First-principles data

HSE06 predicts that Sr6YGa(BO3)6 (R-3) has a calculated minimum direct band gap of 6.53 eV, a ρ of 4.37 g cm⁻³ and an energy relative to competing phases of -1 meV per atom.
HSE06 predicts that CeHf7O16 (P1) has a mean atomic volume of 11 Å³/atom.